Mo3TaZr2 (No. 166) by r²SCAN -> density of states at the Fermi energy 0.60 per eV per atom
BaGaGe (No. 194) by r²SCAN -> density of states at the Fermi energy 0.45 per eV per atom
Ta3O8 (Pmma) by r²SCAN -> density of states at the Fermi energy 0.24 per eV per atom
iridium(VI) oxide (No. 167) by r²SCAN -> density of states at the Fermi energy 0.44 per eV per atom
Au3Ca3Ga8 (No. 12) by r²SCAN -> density of states at the Fermi energy 0.27 per eV per atom
SrPt2Sn2 (C2/m) by r²SCAN -> density of states at the Fermi energy 0.33 per eV per atom
Al5Co6Zr (No. 65) by r²SCAN -> density of states at the Fermi energy 0.25 per eV per atom
GeRhSr2 (No. 160) by r2SCAN+rVV10 -> density of states at the Fermi energy 0.83 per eV per atom
La2Pd4ZnSi3 (P-4m2) by r²SCAN -> density of states at the Fermi energy 0.49 per eV per atom
LaNi2Zn (No. 166) by r²SCAN -> density of states at the Fermi energy 0.54 per eV per atom
AuIr4Nb5 (No. 123) by r²SCAN -> density of states at the Fermi energy 0.77 per eV per atom
CuSbSe (No. 62) by r²SCAN -> density of states at the Fermi energy 0.022 per eV per atom
Ca2Pd2Zn (No. 15) by r²SCAN -> density of states at the Fermi energy 0.42 per eV per atom
Au4BaLa3 (No. 6) by r²SCAN -> density of states at the Fermi energy 0.91 per eV per atom
TiVW2 (No. 216) by r²SCAN -> density of states at the Fermi energy 0.75 per eV per atom
In3LaY12 (No. 123) by r²SCAN -> density of states at the Fermi energy 0.88 per eV per atom